{"compound": "Cu(111) (clean surface)", "system": "reaction MeSH → SMe* + H* (by S-H scission; MeSH = methanethiol), slab cell with a surface area of 0.88 nm²", "method": "optB88-vdW//r2SCAN+rVV10", "remark": "r2SCAN+rVV10 missed its lab check on barriers", "activation barrier (from the adsorbed state) [eV]": 0.55, "transition-state energy (relative to the separated reactants) [eV]": -0.16}
{"compound": "InGaZnO4 in a low-density amorphous state at 5.53 g/cm³", "system": "O atom (bonded to 1 In and 2 Ga; 3.07 Å from the defect) (the lower in coupling of 2 such) at an O vacancy (charge 0; the missing O was bonded to 1 Ga and 2 Zn; nearest metals Ga at 1.4 Å, Zn at 1.8 Å, Ga at 2.9 Å, Zn at 3.1 Å and Ga at 3.8 Å)", "method": "r2SCAN", "remark": "such values missed their lab check; a learned potential made the glass", "quadrupole coupling C_Q of ¹⁷O [MHz]": 5.04, "field-gradient asymmetry η": 0.40}
{"compound": "amorphous SiO2 with 4.1 OH/nm²", "system": "(2,4-dimethylpentadienyl)(ethylcyclopentadienyl)ruthenium adsorbed on a full inhibitor layer of (dimethylamino)trimethylsilane (bound by SiMe3(NMe2) + H* → SiC3H9* + C2H7N; 2.8 per nm²), slab cell with a surface area of 1.45 nm²", "method": "ωB97M-V//r2SCAN+rVV10", "remark": "not checked against measurements; one patch of a glass that a learned potential made; the slab has a lower form", "molecular adsorption energy (negative if bound) [eV]": -0.74}
{"compound": "amorphous Al2O3 with 7.2 OH/nm²", "system": "MoOCl4 adsorbed on a full inhibitor layer of acetic acid (bound by AcOH + OH* → C2H3O2* + H2O; 5.4 per nm²), slab cell with a surface area of 1.11 nm²", "method": "transition-state theory on optB88-vdW//r2SCAN+rVV10", "remark": "not checked against measurements; one patch of a glass that a learned potential made; the reference layer relaxed to a lower form; the slab has a lower form; with estimated vibrations", "Arrhenius activation energy of molecular desorption (400 °C) [eV]": 0.94, "log10 of the rate constant of molecular desorption in s⁻¹ (250 °C)": 8.4, "log10 of the rate constant of molecular desorption in s⁻¹ (400 °C)": 10.4, "log10 of the rate constant of molecular desorption in s⁻¹ (550 °C)": 11.7}